Formula  Space group  Case  Functional  Cleavage energy [J/m²]
C2As2Te  P-3m1, #164  two-dimensional crystal, layer number N = 1  PBEsol+D3(BJ)  1.1
HfTiS2Se2  P2/m  sheet, 1 layer  PBE+D3(BJ)  0.5
HfSeTe  P3m1, #156  two-dimensional crystal, layer number N = 1  optB86b-vdW  0.4
Hf2TiS6  C2/m, #12  two-dimensional crystal, 2L  r2SCAN+D3(BJ)  0.4
aluminum oxychloride  Pmmn, #59  two-dimensional crystal, layer number N = 1  r2SCAN+D3(BJ)  0.2
Hf2ZrSe5Te  Cm, #8  two-dimensional crystal, 2L  PBE+D3(BJ)  0.5
ordered As2S1.5Se1.5  Cm, #8  two-dimensional crystal, 2L  PET-MAD-S 1.6+D3(BJ) (machine-learned potential)  0.4
PbSe  Cmcm  sheet, 2 layers  DFT (LDA)  0.5
LuNbS6  Pm, #6  two-dimensional crystal, layer number N = 1  SevenNet-l3i5+D3(BJ) (machine-learned potential)  0.4
BiSb5Se3Te6  Cm, #8  two-dimensional crystal, layer number N = 1  PBE+D3(BJ)  0.4
ZrSSe  P3m1, #156  two-dimensional crystal, 2L  DFT (LDA)  0.3
NbWS4  Cm  sheet, 1 layer  PBE+D3(BJ)  0.6